Formula, Symmetry, System, Method, Remark, Result
trigonal Yb3Si5, P31m, "Zn(Si) (3-fold site), 1 of 15 replaced", DFT-r2SCAN, doubtful, density of states within about 0.4 eV of the Fermi energy 3.917 states/eV per atom
tetragonal WMnPd14, P4/mmm, -, DFT-HSE06, -, density of states within about 0.4 eV of the Fermi energy 0.621 states/eV per atom; spin polarization near EF -14.29 %; largest local magnetic moment (spin contribution) 4.451 Bohr magnetons
TiV2MoN4, P3m1, -, DFT-r2SCAN, -, density of states within about 0.4 eV of the Fermi energy 0.407 states/eV per atom
tetragonal Pd9AuSn2, P4/mmm, "neutral v(Sn), 24-atom simulation cell", mTASK, -, density of states within about 0.4 eV of the Fermi energy 0.823 states/eV per atom